First-principles data

According to PBEsol, intermetallic Ni6Ga4AlSn (space group I4/mmm) has a lowest Γ-point phonon frequency excluding acoustic modes (imaginary reported as negative) of 55.04 cm-1. At the rVV10 level, C5N4 (space group R3c) (at a pressure of 1 GPa) shows a lowest Γ-point phonon frequency excluding acoustic modes (imaginary reported as negative) of 66.22 cm-1.